Simulation summary

## Rb₂NiCl₅ [I4mm]
HISS results
elastic tensor component C33: 17.82 GPa
elastic tensor component C44: 6.98 GPa
largest on-site spin moment: 1.023 μB
VRH Poisson's ratio: 0.282
longitudinal sound speed in the polycrystalline material: 2.669 km/s
isotropic aggregate VS: 1.471 km/s

## ordered AuAl₀.₅Ga₀.₅O₂ [R3̄m]
GGA-PBEsol results
elastic tensor component C33: 480.2 GPa
elastic tensor component C44: 31.76 GPa
VRH Poisson's ratio: 0.338
longitudinal sound speed in the polycrystalline material: 5.212 km/s
isotropic aggregate VS: 2.576 km/s
Debye temperature ΘD from the average sound velocity: 381.4 K